Simulation summary

Compound; Symmetry; lab value; Method; Theoretical minimum direct energy gap [eV]
MgCdSn2O6; R3; -; PBE; 1.699
wurtzite AlN; P6_3mc; band gap = 6.1 eV (wurtzite, 0 K); rSCAN; 4.961